We ran r²SCAN on the neutral V(Se) defect (site 1 of 3) in Zn6S2Se3Te (space group P3m1) (36 atoms/cell) and found that its theoretical maximum gap around the Fermi energy is 0.805 eV and its theoretical energy gap between occupied and unoccupied states is 0.805 eV.